| Formula | Symmetry | Case | Functional | κL along a [W/m-K] | b-axis lattice thermal conductivity [W/m-K] | κ_lat (c axis) [W/m-K] |
|---|---|---|---|---|---|---|
| tetragonal Sr3EuCl8 | #139 | at a temperature of 300 K | r2SCAN+rVV10 | 2.5 | 2.5 | 2.4 |